Calculated properties

[PBEsol on HSE06 geometries] 4H-silicon carbide, complex of a C vacancy and vanadium on the Si site, 4H polytype, charge -2, spin 1/2, on the hexagonal site of C and the quasi-cubic site of Si, about Cs symmetry, nucleus: C with 4 Si at 1.88 to 1.91 Å, 2.85 Å from the atom with the most spin: ¹³C isotropic hyperfine parameter a_iso = -5.61 MHz, dipolar part of the ¹³C hyperfine interaction, (A∥ − A_iso)/2 = -0.39 MHz, spin density integrated over the atom's Voronoi cell = -0.004 electrons
[optB86b-vdW on r2SCAN geometries] RhSi (rhodium silicide) in Pnma, no. 62, interstitial Ti (Ti_{i}) diffusion, axes b < a < c (remark: not checked against measurements): Em along [010] = 0.37 eV, Em in the (100) plane = 0.74 eV, Em (3D) = 1.12 eV, highest saddle-point energy along the Ti diffusion path relative to bulk Ti = 2.89 eV